With DFT (r2SCAN), we obtain for Hf2VN4 (Fd-3m, cubic) a crystal density of 9.17 g/cc, a ΔE vs. competing phases of 222 meV/atom, a cohesive energy (E_coh) of 6.64 eV/atom and an electronic DOS g(E_F) of 0.34 per eV per atom. Calculations on Cu5Se3 (P21/c, monoclinic) with r2SCAN+rVV10 yield a crystal density of 6.86 g/cc, a ΔE vs. competing phases of 44 meV/atom, a cohesive energy (E_coh) of 3.72 eV/atom and an electronic DOS g(E_F) of 0.53 per eV per atom. Calculations on YScO2(O2) (Cm, monoclinic) with DFT (r2SCAN) yield a crystal density of 4.67 g/cc, a ΔE vs. competing phases of 76 meV/atom and a cohesive energy (E_coh) of 6.40 eV/atom. With DFT (r2SCAN), we obtain for GaSi3N5 (P63/m, hexagonal) a crystal density of 3.91 g/cc, a ΔE vs. competing phases of 125 meV/atom and a cohesive energy (E_coh) of 5.55 eV/atom. As measured, MnTe (P63/mmc) has a cohesive energy of 585 kJ/mol (heats of formation). As measured, MnTe (hexagonal, P63/mmc) has a density of 6 g/cm³ (298 K). With r2SCAN+rVV10, we obtain for MnTe (P4/nmm) a crystal density of 5.27 g/cc, a ΔE vs. competing phases of -135 meV/atom and a cohesive energy (E_coh) of 3.55 eV/atom. With DFT (r2SCAN), we obtain for CaAgBi2 (P4/nmm) (no spin) a crystal density of 8.59 g/cc, a cohesive energy (E_coh) of 2.81 eV/atom and an electronic DOS g(E_F) of 0.46 per eV per atom. With DFT (r2SCAN), we obtain for Fe3Pt8Al (P2/m, monoclinic) a crystal density of 16.75 g/cc, a ΔE vs. competing phases of -5 meV/atom, a cohesive energy (E_coh) of 5.70 eV/atom and an electronic DOS g(E_F) of 0.31 per eV per atom. With r2SCAN+rVV10, we obtain for Pd2SnBi2 (P21/m) a crystal density of 10.99 g/cc, a ΔE vs. competing phases of 20 meV/atom, a cohesive energy (E_coh) of 3.82 eV/atom and an electronic DOS g(E_F) of 0.34 per eV per atom. With r2SCAN+rVV10, we obtain for CBi2 (P2) a crystal density of 9.10 g/cc, a ΔE vs. competing phases of 22 meV/atom, a cohesive energy (E_coh) of 4.25 eV/atom and an electronic DOS g(E_F) of 0.08 per eV per atom. Calculations on Ag4TeO5 (P-1, triclinic) with DFT (r2SCAN) yield a crystal density of 7.65 g/cc, a ΔE vs. competing phases of 13 meV/atom and a cohesive energy (E_coh) of 3.33 eV/atom. Calculations on Mg4HgO5 (P63/mmc) with r2SCAN+rVV10 yield a crystal density of 5.87 g/cc, a ΔE vs. competing phases of 130 meV/atom and a cohesive energy (E_coh) of 4.61 eV/atom. Calculations on Tl2YTaO7 (Cmmm, orthorhombic) (no spin) with DFT (r2SCAN) yield a crystal density of 8.93 g/cc and a cohesive energy (E_coh) of 5.52 eV/atom.